DFT results

| Crystal | Symmetry | Case | Functional | Remark | Highest zone-center phonon [cm-1] |
|---|---|---|---|---|---|
| BaSrAgP | No. 216 | - | PET-MAD-S 1.6 (machine-learned potential) | without LO-TO splitting | 143 |
| La2AlLuO6 | Pm | - | MACE-MPA-0 (machine-learned potential) | without LO-TO splitting | 682 |
| CaCu3O4 | No. 65 | - | DFT-PBEsol | doubtful; without LO-TO splitting | 563 |
| SrAg2S2 | I4/mmm | - | DFT-PBEsol | without LO-TO splitting | 271 |
| LuPdSn2 | P4/nmm | - | DFT (r2SCAN) | without LO-TO splitting | 171 |
| MoInOF2 | No. 123 | - | SevenNet-l3i5 (machine-learned potential) | without LO-TO splitting | 435 |
| Cs3NbO4 | No. 121 | - | SevenNet-l3i5 (machine-learned potential) | without LO-TO splitting | 766 |
| CsCl-type PuSe | - | - | DFT (r2SCAN) | doubtful; without LO-TO splitting | 113 |
| Ti4Al2Sn5Ge | Cm | - | PET-OMat-S (machine-learned potential) | without LO-TO splitting | 296 |
| In4SiO8 | No. 12 | - | SevenNet-0 (machine-learned potential) | without LO-TO splitting | 882 |
| hcp Co | - | - | DFT-PBEsol | without LO-TO splitting | 271 |
| Rb2CaMgSb2 | No. 115 | - | optB88-vdW | without LO-TO splitting | 222 |
| Li2RuBr6 | R-3 | - | rev-vdW-DF2 | without LO-TO splitting | 280 |
| ScInAl2O6 | No. 8 | at the lattice parameters of InGaAl2O6 | DFT-PBEsol | without LO-TO splitting | 772 |
| Ti2MnPt2CuSn2 | P-4m2 | - | MACE-MPA-0 (machine-learned potential) | without LO-TO splitting | 244 |
| YAgTe2 | No. 12 | - | DFT-PBEsol | without LO-TO splitting | 172 |